{"compound": "CuZn(110) on ScB2(10−11) (aluminium diboride structure)", "method": "r2SCAN+rVV10", "work of separation W_sep [J m⁻²]": 2.82, "W_ad (capped at 2γ_metal) [J m⁻²]": 2.82, "contact angle θ [deg]": 42, "separation between the metal and substrate slabs [Å]": 1.83}
{"compound": "film of YPt2(100) on BeS(100)", "method": "r2SCAN+rVV10", "remark": "this method failed a lab check: work of separation", "work of separation W_sep [J m⁻²]": 2.08}